Compound  Symmetry  Functional  Remark  a-axis phonon-limited resistivity at 373 K [micro-ohm cm]  Electron-phonon resistivity at 373 K along [010] [micro-ohm cm]  c-axis phonon-limited resistivity at 373 K [micro-ohm cm]  Phonon-limited electrical resistivity at 373 K, averaged over directions [micro-ohm cm]
Ca₂Pt₂Cd  No. 71  RPBE + Boltzmann transport  the same calculation in r2SCAN missed its lab check  11.5  12.4  17.4  13.3